DFT results

1. the gas-phase reaction PhMe → cyclo[CCHCHCHCHCH] + CH3: RPBE//PBE0-D3(BJ) (remark: not checked against measurements) ΔH<sub>r</sub>(T = 298 K) 388.3 kJ/mol
2. gas-phase reaction MoI4 → MoI3 + I: CCSD(T)//PBE0-D3(BJ) (remark: not checked against measurements) ΔH<sub>r</sub>(T = 298 K) 218.2 kJ/mol
3. gas-phase reaction NbI5 + H2O → NbI4(OH) + HI: r²SCAN-D4//PBE0-D3(BJ) (remark: not checked against measurements) 298 K reaction enthalpy -3.7 kJ/mol
4. the gas-phase reaction WEt6 → WHEt5 + C2H4: PBE0-D3(BJ) (remark: not checked against measurements) 298 K reaction enthalpy 71.7 kJ/mol, reaction entropy at 298 K and 1 bar 180 J/(mol K)